According to HSE06, Nb2SbO7F (space group Cmmm) (+3% biaxial strain in the (001) plane) has a first-shell F bond distance (max.) of 2.184 Å and an εzz (z normal to the (001) plane) of -0.473 %. According to HSE06+D3, C6F4I2 (space group P21/c) (-2% biaxial strain in the (001) plane) has a first-shell F bond distance (max.) of 1.337 Å. At the r2SCAN+D3(BJ) level, perfluoromethane (CF4) (space group C2/c) (at 2 GPa) shows a first-shell F bond distance (max.) of 1.323 Å and a relative change in volume ΔV/V0 of -14.11 %. According to HSE06+D3, silicon(IV) fluoride (SiF4) (space group C2/c) (+1% biaxial strain in the (001) plane) has a first-shell F bond distance (max.) of 1.564 Å and an εzz (z normal to the (001) plane) of -0.742 %. According to r2SCAN+D3(BJ), RbPaF6 (rubidium protactinium fluoride) (space group Cmme) (at 5 GPa) has a first-shell F bond distance (max.) of 2.618 Å and a relative change in volume ΔV/V0 of -19.04 %. At the r²SCAN level, H3GaNF3 (space group Aem2) (+0.75% biaxial strain in the (010) plane) shows a first-shell F bond distance (max.) of 1.983 Å and an εzz (z normal to the (010) plane) of -0.530 %. According to r²SCAN, Hf2Ag2ZnF14 (hafnium silver zinc fluoride) (space group C2/m) (at 2.5 GPa) has a first-shell F bond distance (max.) of 2.114 Å and a relative change in volume ΔV/V0 of -5.326 %. At the HSE06+D3 level, tetrafluorogermane (GeF4) (space group C2/c) (+2% biaxial strain in the (010) plane) shows a first-shell F bond distance (max.) of 1.690 Å and an εzz (z normal to the (010) plane) of -1.193 %. At the HSE06+D3 level, C6H6BFO2 (space group P21/c) (+1% biaxial strain in the (010) plane) shows a first-shell F bond distance (max.) of 1.356 Å and an εzz (z normal to the (010) plane) of -0.327 %. At the HSE06 level, RbSeO2F (space group P21/m) (+1.6% biaxial strain in the (001) plane) shows a first-shell F bond distance (max.) of 1.862 Å and an εzz (z normal to the (001) plane) of -0.835 %. At the r²SCAN level, sodium octafluorotantalate (Na3TaF8) (space group C2/c) (+1% biaxial strain in the (100) plane) shows a first-shell F bond distance (max.) of 2.534 Å and an εzz (z normal to the (100) plane) of -0.685 %. According to rVV10, C18H10F3NO6S4 (space group P-1) (at 1 GPa) has a first-shell F bond distance (max.) of 1.368 Å and a relative change in volume ΔV/V0 of -5.654 %. According to HSE06+D3, elemental fluorine (F) (space group Fmmm) has a first-shell F bond distance (max.) of 1.389 Å. According to HSE06+D3, CCl3F3Si (space group C2/m) (at 3 GPa) has a first-shell F bond distance (max.) of 1.353 Å and a relative change in volume ΔV/V0 of -19.59 %. At the HSE06+D3 level, AsOF (space group Cc) (at 8 GPa) shows a first-shell F bond distance (max.) of 1.799 Å and a relative change in volume ΔV/V0 of -26.03 %. At the r2SCAN+D3(BJ) level, C10H6Ga2F4N4 (space group C2/m) (+1.5% uniaxial strain along [001]) shows a first-shell F bond distance (max.) of 1.761 Å.